Calculated properties

At the DFT-r2SCAN level, a Si dangling bond (backed by three Si, a centre of the Pb family) near the interface of SiO2 on a Si(001) substrate (model #2) (1.1 Å into the Si from interface 1, total charge 0, reaction: Si-H → bare Si + H in a nearby bond) (remark: one path at one site in one model; the same calculation in HSE06 missed its lab check) shows an activation barrier in the forward direction of 2.55 eV, an energy of the transition state relative to the final state of 0.67 eV and a reaction energy, ΔE of 1.89 eV. At the LAK on r²SCAN geometries level, an O atom (bonded to 3 Ga at 1.85 to 2.06 Å) in amorphous multicomponent oxide with In, Ga and Zn cations in a mole ratio of 1:4:1 (undefected host, quenched structure no. 7) (remark: such values missed their lab check; a learned potential made the glass) shows an oxygen-17 quadrupolar coupling C_Q of 4.76 MHz. According to DFT-r2SCAN, Cl-for-Si substitution at the Si-terminated CoSi2(111)/Ta-terminated TaN(0001) (WC-type) CSL interface (solute occupying the most open Si site, one per 0.86 nm², surface cells matched 7:12, rotated by 10.9°, TaN strained -2.2% and -2.2%) (remark: not checked against measurements; an idealized interface, with no sites tried inside the TaN) has an energy of the segregated solute minus that of the solute on a substitutional site in bulk CoSi2 of -0.58 eV. According to harmonic transition-state theory on RPBE//rev-vdW-DF2, the reaction Rh(Me-amd)(CO)2* → Rh(CO)2* + Me-amd* on Rh(111) precovered with 5.1 C2H5 per nm² (1.57 nm² cell, Me-amd: N,N'-dimethylacetamidinate) (remark: any barrier to entering the layer is left out; no saddle, and the path may rise further; may be too fast, as any rise to the separated fragments isn't counted) has a log10 of the reactive sticking coefficient at 300 °C, neglecting site blocking by the layer of -43.7. At the ωB97M-V/SMD//B3LYP-D4 with 12 explicit outer waters level, the reaction of [WO(OH)3(H2O)2] with C3H4O4 in water to give [WO(C3H2O4)(OH)(H2O)2] and 2 H2O (ligand, in any protonation state: malonate) (remark: not checked against measurements, and ωB97M-V/SMD's mean absolute error on binding constants is 2.5 log units) shows a log K at 25 °C of 5.9 and a Δ_rG° at 25 °C of -33.4 kJ mol⁻¹. According to harmonic transition-state theory on RPBE//rev-vdW-DF2, CO(a) → C(a) + O(a) over the Si/Ti-terminated Ti5Si3(0001) facet (remark: the program warned about an electronic state; an adsorbed atom has sunk below the surface) has a log10 of the backward rate constant in site⁻¹ s⁻¹ at 300 °C and unit coverages of -33.2. At the LAK on r²SCAN geometries level, an In atom (bonded to 6 O at 2.11 to 2.32 Å) in amorphous multicomponent oxide with In, Ga and Zn cations in a mole ratio of 1:3:6 (undefected host, quenched structure no. 6) (remark: such values missed their lab check, which had only other elements; a learned potential made the glass; the sign means little, as η is near 1) shows a ¹¹⁵In quadrupolar coupling constant C_Q of -159 MHz. According to harmonic transition-state theory on RPBE//rev-vdW-DF2, the reaction Zr(cyclo[C(CH2)CHCHCHCH])(MeCp)* → Zr(MeCp)* + cyclo[C(CH2)CHCHCHCH]* on Al-terminated D023-ZrAl3(110) (remark: only an estimate, as no saddle converged) has a log10 of the forward rate coefficient in s⁻¹ at 200 °C of 7.9, a log10 of the forward rate coefficient in s⁻¹ at 300 °C of 8.9, a log10 of the forward rate coefficient in s⁻¹ at 400 °C of 9.6 and a log10 of the backward rate constant in site⁻¹ s⁻¹ at 300 °C and unit coverages of -0.7. At the DFT-PBEsol level, the band of the bend of OH bonded to Hf and Si (the lower in wavenumber of 2 such; one mode per cell) at the reacting site after the step (O)2HfCl2* + H2O → (O)2HfCl(OH)* + HCl (earlier: HfCl4 binds at O-H and loses Cl as HCl, then the grafted group loses Cl as HCl to another O-H) on a-SiO2 with 4.1 surface OH sites per nm² (slab model with a cell area of 1.5 nm²) (remark: such values missed their lab check in r2SCAN+rVV10; one small patch, and a learned potential made the glass; the product may have lower forms; less sure, as it couples to atoms that were held) shows a wave number (harmonic) of 524 cm^-1. At the harmonic transition-state theory on optB88-vdW//rev-vdW-DF2 level, the elementary step NiCl* + H* → Ni* + HCl* on NiAl(100) with Al termination (remark: the same calculation in rev-vdW-DF2 missed its lab check on barriers; freeing the products takes more than this barrier; the path's real top is probably higher; only an estimate, as no saddle converged; a reactant or product has no intact minimum) shows a base-10 logarithm of the per-site forward rate constant in s⁻¹ at 200 °C and unit coverages of -11.0, a base-10 logarithm of the per-site forward rate constant in s⁻¹ at 300 °C and unit coverages of -6.6 and a base-10 logarithm of the per-site forward rate constant in s⁻¹ at 400 °C and unit coverages of -3.6. According to HSE06 on r²SCAN geometries, an O atom (bonded to 3 In and 1 Zn; 3.98 Å from the defect) at interstitial H (charge -1; as H on metal; nearest metals In at 1.9 Å, In at 2.2 Å, In at 2.7 Å, In at 2.8 Å and Ga at 2.9 Å) in amorphous multicomponent oxide with In, Ga and Zn cations in a mole ratio of 3:2:1 (remark: such values missed their lab check; a learned potential made the glass; usually not the lowest form at this charge) has an oxygen-17 quadrupolar coupling C_Q of 2.16 MHz. According to PBEsol on r²SCAN+rVV10 geometries, the Mo(001)/Pca2_1-Hf0.5Zr0.5O2(001)/Mo(001) junction in short circuit (8 cation layers, ordered cation arrangement, mismatch taken up by straining the bcc Mo, abrupt interfaces, no domain walls, P = 0 taken at cubic fluorite) (remark: the same calculation in r2SCAN+rVV10 missed its lab check; the electrode is strained by up to 5.6%; includes any change in the interface's bonding) has a change in electron Schottky barrier height on polarization reversal (P away from minus toward the electrode) of -0.41 eV.